With a collision-limit estimate on ωB97M-V//PBE0-D3(BJ) with Lindemann falloff, we obtain for the gas-phase reaction Ir(hfac)(CO)2 → Ir(hfac)(CO) + CO (hfac: hexafluoroacetylacetonate) (remark: not checked against measurements) a log10 of an upper bound on the rate constant in s⁻¹ (300 °C, in 100 Pa of N2) of -6.6.

With scalar-relativistic LDA, we obtain for the Cd–Cs pair (neutral atoms, isolated) (lowest electronic state found, spin-unrestricted) (remark: unlike r2SCAN's) a net number of unpaired spins (0.5 Å apart) of 1 and a net number of unpaired spins (0.7 Å apart) of 1.

Calculations on gaseous NiCl(OH) (name: chloro(hydroxo)nickel) with ωB97M-V without VV10//ωB97X-D3(BJ) (remark: not checked against measurements) yield a mean static electronic polarizability of 6.79 Å³.

With ωB97M-V/C-PCM//B3LYP-D4, we obtain for the H3PO4-aided reaction of Si(NH2)2(OH)-N(SiH3)2 (SiN cluster model) with liquid water to break the Si-N bond (3 further explicit waters, etchant at 1 mol/L, associative path) (remark: this method missed its lab check; in ωB97M-V/SMD it lies below a neighboring minimum, so is no barrier from that side) a Gibbs energy of the fourth transition state relative to the separated reactants (H transfer, 25 °C) of -46.5 kJ/mol and a Gibbs energy of the seventh transition state relative to the separated reactants (H transfer, 25 °C) of 4.9 kJ/mol.

Calculations on the dissociative (e,2e) reaction of gas-phase WH5 leading to neutral WH4 and the H⁺ ion with ωB97M-V//ωB97X-D3(BJ) (remark: not checked against measurements) yield a thermochemical threshold energy at 0 K of 15.73 eV.

Calculations on the Ti–Te pair (neutral atoms, isolated) (lowest electronic state found, relative to the separate atoms) with scalar-relativistic LDA (remark: not checked against measurements) yield an interaction energy (0.25 Å apart) of 11565.2 eV, an interaction energy (0.3 Å apart) of 7446.4 eV, an interaction energy (0.35 Å apart) of 5021.3 eV, an interaction energy (0.4 Å apart) of 3521.7 eV, an interaction energy (0.45 Å apart) of 2557.4 eV and an interaction energy (0.5 Å apart) of 1899.1 eV.

With r²SCAN ΔSCF on r²SCAN+rVV10 geometries, we obtain for a Si atom (in SiH; bonded to H, and to 3 Rh of the surface) of reacted SiH3 (split into SiH (on Rh) and 2 × H (on Rh)) on bare Rh(111) (coverage 1.01 per nm²) (remark: its lab check passed, but had no case like this; other products may be lower) a core-level Si 2p3/2 binding energy (from the Fermi level, calibrated to one measured line) of 99.05 eV.

Calculations on a free-standing cubic (P-43m) ZrO2(111) slab with 3 cation layers (bare, held to its symmetry) with one-shot HSE06 on r²SCAN+rVV10 orbitals and geometries (remark: not checked against measurements) yield an energy of the crystal that it was cut from relative to the bulk monoclinic (P21/c) phase of 126.6 meV per cation.

Calculations on the reaction [C4H10O2Si]H* + HfCp(NMe2)3 → [C4H10O2Si]Hf(C5H5)(NMe2)2* + HNMe2 (HfCp(NMe2)3 = (cyclopentadienyl)tris(dimethylamido)hafnium) at a full inhibitor layer of butyltrihydroxysilane (bound by Si(nBu)(OH)3 + H* → SiC4H11O2* + H2O; 2.8 per nm²), less one molecule per cell, on a-SiO2 with a surface OH coverage of 4.1 per nm² (1.45 nm² cell, gas at 10 Pa) with transition-state theory on ωB97M-V//r²SCAN+rVV10 (remark: not checked against measurements; one patch of a glass that a learned potential made; the slab has a lower form; with estimated vibrations) yield a log10 of the reverse rate constant in s⁻¹ (250 °C) of 4.7 and a log10 of the reaction probability per collision (250 °C) of 0.0.

With HSE06, we obtain for C on O's site next to a vacancy of O in monoclinic HfO2 [P21/c] (charge +1, spin 1/2, on the O site with 4 Hf at a mean 2.20 Å and the O site with 3 Hf at a mean 2.08 Å, about C1 symmetry, nucleus: Hf with 5 O at 2.04 to 2.17 Å and 1 C at 2.16 Å, 2.16 Å from the atom with the most spin) (remark: this charge is never the stable one; the isotropic part lacks core polarization) a principal ¹⁷⁷Hf hyperfine value (smallest in size) of 15.1 MHz, a principal ¹⁷⁷Hf hyperfine value (middle in size) of 16.7 MHz and a principal ¹⁷⁷Hf hyperfine value (largest in size) of 28.8 MHz.

With optB88-vdW//r²SCAN+rVV10, we obtain for the reaction butanal → butanal* (bound by its C and its O) on a-Al2O3 with a surface OH coverage of 7.2 per nm² (1.11 nm² cell) (remark: not checked against measurements; one patch of a glass that a learned potential made; the product is barely a minimum; the slab has a lower form) a reaction energy (from the separated reactants to the adsorbed products) of -0.63 eV.

With LAK on r²SCAN geometries, we obtain for an O atom (bonded to 2 Ga and 1 Zn; 3.20 Å from the defect) at an O vacancy holding two H (charge +2; as one H on metal and a hydroxyl; the missing O was bonded to 3 Ga; nearest metals Ga at 1.6 Å, Ga at 2.0 Å, Ga at 2.3 Å, Zn at 3.1 Å and Ga at 3.2 Å) in amorphous Ga-Zn-O with Ga:Zn = 2:1 (remark: such values missed their lab check; a learned potential made the glass) a quadrupole coupling C_Q of ¹⁷O of 5.84 MHz.

Calculations on an In atom (neighbours O at 2.12, 2.14, 2.20 and 2.25 Å; H at 1.87 Å; nearest metal Zn at 2.98 Å; 1.87 Å from the defect) at an O vacancy holding one H (charge +1; as H on metal; the missing O was bonded to 2 In and 2 Zn; nearest metals In at 2.0 Å, Zn at 2.2 Å, Zn at 2.2 Å, In at 2.6 Å and Zn at 3.2 Å) in am-InGaZnO4 with r2SCAN (remark: such values missed their lab check, which had only other elements; a learned potential made the glass) yield a quadrupole coupling C_Q of ¹¹⁵In of 284 MHz and a field-gradient asymmetry η of 0.38.

With ωB97M-V//ωB97X-D3(BJ), we obtain for the gas-phase dissociation MgCl(NEt2)⁻ → MgCl + NEt2⁻ (remark: not checked against measurements) a dissociation energy at 0 K of 2.83 eV.

Calculations on one Sb atom on a free-standing octahedral (1T) PtSe2 monolayer missing one Se atom from the upper face and a nearest Se atom from the lower face (at the transition state for passing through) with r²SCAN+rVV10 yield a distance from the sheet's mid-plane of 0.76 Å, a Bader charge of Sb of 0.84 e, a Hirshfeld moment of Sb of 0.00 μB, a net spin moment of 1 μB, a shortest Sb-Pt distance of 2.48 Å and a shortest Sb-Se distance of 2.63 Å.

Calculations on a C atom (bonded to 3 H and C; C-C 1.52 Å) of intact adsorbed GaEt3 on bare, unpassivated (110) RuAl (coverage 1.00 per nm²) with r²SCAN+rVV10 (remark: partly dissociated, with a bond stretched by over 18%; at best metastable, as a reacted form is lower) yield a shortest bond length C-H of 1.09 Å, a longest bond length C-H of 1.13 Å and a height above the adsorbate-free surface's top heavy atom of 2.7 Å.

Calculations on an α-In2Se3-type monolayer of In2Se3 (at +4% biaxial strain, uniform polarization reversal at fixed lattice, starting with the fourfold metal below and sixfold above, s is the path length over all atoms) with r²SCAN+rVV10 (remark: not checked against measurements) yield a height of the middle anion above the metals' mean at s = 2.16 Å of 0.09 Å and a height of the middle anion above the metals' mean at s = 2.46 Å of 0.00 Å.

Calculations on the initial uptake of HfCl4 after the inhibitor iodoethane (100 Pa; a layer with a one-molecule gap in each cell wherever it stays) on clean Cu(111) vs. amorphous HfO2 with 6.7 OH/nm² (precursor at 10 Pa) with transition-state theory on optB88-vdW//r²SCAN+rVV10 (no better than guessing on published processes) (remark: r2SCAN+rVV10 missed its lab check on sticking probabilities; first steps on ideal surfaces, not a film's selectivity; one patch of a glass that a learned potential made; the limits are for a further step that takes 1 s or no time; this approach missed its lab check on selectivity; uptake on HfO2 may be too high) yield a lower limit of log10 of the uptake rate on Cu(111) over that on HfO2 (150 °C) of -8.1, a lower limit of log10 of the uptake rate on Cu(111) over that on HfO2 (250 °C) of -9.6, a upper limit of log10 of the uptake rate on Cu(111) over that on HfO2 (150 °C) of 0.0 and a upper limit of log10 of the uptake rate on Cu(111) over that on HfO2 (250 °C) of 0.0.

Calculations on the initial uptake of HfCl4 after the inhibitor pyridine (100 Pa; a layer with a one-molecule gap in each cell wherever it stays) on uncovered Cu(111) compared with a NH2/NH3 (3:1)-terminated AlN(0001) surface, one group per top Al atom (precursor at 10 Pa) with transition-state theory on r²SCAN+rVV10 (no better than guessing on published processes) (remark: this method missed its lab check on sticking probabilities; first steps on ideal surfaces, not a film's selectivity; the limits are for a further step that takes 1 s or no time; this approach missed its lab check on selectivity; uptake on Cu(111) is rough) yield a lower limit of log10 of the uptake rate on Cu(111) over that on AlN (150 °C) of -7.9, a lower limit of log10 of the uptake rate on Cu(111) over that on AlN (250 °C) of -9.4, a lower limit of log10 of the uptake rate on Cu(111) over that on AlN (350 °C) of -7.0, a upper limit of log10 of the uptake rate on Cu(111) over that on AlN (150 °C) of 0.0, a upper limit of log10 of the uptake rate on Cu(111) over that on AlN (250 °C) of 0.0 and a upper limit of log10 of the uptake rate on Cu(111) over that on AlN (350 °C) of 0.2.

Calculations on the gas-phase ion-pair formation e⁻ + ScOF → ScF⁺ + O⁻ + e⁻ with ωB97M-V//ωB97X-D3(BJ) (remark: not checked against measurements; unsure, as CCSD(T) disagrees) yield a thermochemical threshold energy at 0 K of 11.56 eV.

With ωB97M-V/SMD//B3LYP-D4 with 12 explicit outer waters, we obtain for the aqueous equilibrium [Ga(C2H8N2)(H2O)4]³⁺ ⇌ [Ga(C2H8N2)(OH)(H2O)3]²⁺ + H⁺ (ligand, in any protonation state: ethylenediamine) (remark: this method missed its lab check; the method's mean absolute error on like measurements is 1.6 log units) a pKa at 25 °C of 4.6 and a standard Gibbs energy of reaction at 25 °C of 26.3 kJ/mol.

With r²SCAN+rVV10, we obtain for the etch step (*Si)3SiF + HCl(g) → (*Si)2SiClF + *SiH (HCl breaking the Si-Si back bond) on F-covered Si(111) with one adatom bound to each topmost Si (1.15 nm² cell) (remark: not checked against measurements) an adsorption energy before reaction (negative if bound) of -0.11 eV and a reaction energy (from the separated reactants to the product) of -0.18 eV.

Calculations on the reaction Si-C + HF → Si-F + H-C of one molecule with one Si-C bond in hydrogenated amorphous silicon carbonitride (SiCN:H) with 39% H (modelled as Si36N22C28H54) (at one 1.89 Å bond picked as typical, with the attacked Si bonded to 3 N and 1 C, and the leaving C to 2 H and 2 Si at angles of 107°, 110° and 115° to the bond, in the product) with r²SCAN+rVV10 (remark: the glass is a bond-switching model) yield a Bader charge of the attacked Si of 3.13 e, a Bader charge of the leaving C of -0.64 e, a Bader charge of the molecule's F of -0.87 e and a Bader charge of the transferred H of 0.00 e.

Calculations on the bond scission of adsorbed SiH3 that gives SiH2* and H* on tungsten (110) with harmonic transition-state theory on r²SCAN+rVV10//rev-vdW-DF2 (remark: the same calculation in rev-vdW-DF2 missed its lab check on barriers) yield a log10 of the backward rate constant in s⁻¹ (300 °C, per site at unit coverages) of 8.2.

With scalar-relativistic r²SCAN, we obtain for the B–Hg pair (neutral atoms, isolated) (lowest electronic state found) an energy of the next electron configuration found above the lowest (0.9 Å apart) of 0.93 eV, an energy of the next electron configuration found above the lowest (1 Å apart) of 0.82 eV, an energy of the next electron configuration found above the lowest (1.1 Å apart) of 0.70 eV, an energy of the next electron configuration found above the lowest (1.2 Å apart) of 0.59 eV, an energy of the next electron configuration found above the lowest (1.3 Å apart) of 0.52 eV and an energy of the next electron configuration found above the lowest (1.4 Å apart) of 0.49 eV.

With a collision-limit estimate on PBE0-D3(BJ), we obtain for the gas-phase reaction Al(allyl)Cl2 → AlCl2 + allyl (remark: not checked against measurements) a log10 of an upper bound on the high-pressure rate constant in s⁻¹ (200 °C) of -10.6, a log10 of an upper bound on the high-pressure rate constant in s⁻¹ (300 °C) of -5.5 and a log10 of an upper bound on the high-pressure rate constant in s⁻¹ (400 °C) of -1.9.

With HSE06 (partly with r²SCAN force constants) + T-matrix and Boltzmann transport, we obtain for a substitutional Be impurity at the Ga site (Be_Ga) in gallium nitride (charge -1, no free-carrier scattering, 1e20 defects/cm³) (remark: the same calculation in r2SCAN missed its lab check on dopants that give free carriers; the defect's scattering is probably a little low) a lattice thermal conductivity at 300 K (perpendicular to c) of 164 W/(m K) and a lattice thermal conductivity at 300 K (along c) of 157 W/(m K).

With r2SCAN, we obtain for SiC (polytype 3C, space group F-43m, dopant In, C-site dopant occupancy 3.7%, concentration 1.8×10²¹ cm⁻³) (periodic array of neutral dopants, at the undoped r2SCAN lattice, no spin-orbit coupling) (remark: not checked against measurements) a calculated mean energy of the majority-spin In p level in the gap (above the valence band edge) of 1.66 eV, a calculated bottom of the majority-spin In p level in the gap (above the valence band edge) of 0.79 eV, a calculated top of the majority-spin In p level in the gap (above the valence band edge) of 2.28 eV, a filling of the majority-spin In p level in the gap of 89 % and a share on In of the majority-spin In p level in the gap of 31 %.

Calculations on the gas-phase DEA channel SiCl2(AsH3) + e⁻ → SiCl(AsH3)⁻ (rearranged) + Cl with CCSD(T)//ωB97X-D3(BJ) (remark: not checked against measurements) yield a thermochemical threshold energy at 0 K of 0.94 eV.

Calculations on hydrogen interstitial defect in amorphous In-Ga-Zn oxide of metal composition In:Ga:Zn = 3:1:2 with DD-PBE0 + transition-state theory with r²SCAN prefactors (remark: a learned potential made the glass; the activation energy is too high, to judge by measurements) yield a standard deviation over samples of the activation energy of the defect's diffusivity (charge +1, 100 to 400 °C) of 0.21 eV.

Calculations on the surface step AlH(CH3)2Cl* + ScCl2* → Al(CH3)2Cl* + ScHCl2* on the Al/Sc-terminated (111) face of Al3Sc with RPBE//rev-vdW-DF2 (remark: this method puts whole depositions too far uphill) yield a reaction energy (each species adsorbed separately) of -0.10 eV.

Calculations on wurtzite AlN doped with 25% Sc on the cation sites ((0001) film at +1% biaxial strain, one quasi-random Al36Sc12N48 cell, uniform polarization reversal through the layered hexagonal structure) with HSE06 on r²SCAN+rVV10 geometries yield a calculated band gap (at the transition state) of 2.8 eV.